Simulation summary

| formula | space group | system | theory | remark | result |
|---|---|---|---|---|---|
| SnGaInPt3La3 | Pm, monoclinic | - | r2SCAN meta-GGA | - | density of states within about 0.4 eV of the Fermi energy 0.545 states/eV per atom; Voigt–Reuss–Hill shear modulus 38.07 GPa; E_Hill 101.0 GPa; mixing energy relative to La3Pt3InSn2 and La3Pt3InGa2 in the Amm2 structure 1.145 meV atom⁻¹; Hill-averaged Poisson ratio 0.326; isotropic aggregate V_P 3.770 km/s |
| RhSrKH6 | F-43m, cubic | Pt substitutional on Rh, 1-in-8 replacement | WC | doubtful: the moment doesn't fit the electron count, so bands are partly filled on this k-mesh | cell spin magnetic moment 0.670 μB; maximum spin magnetic moment on a single atom 0.052 μB |